First-principles data

RbYCdN2 (P222) by GGA-PBEsol => electron effective mass 0.29 electron masses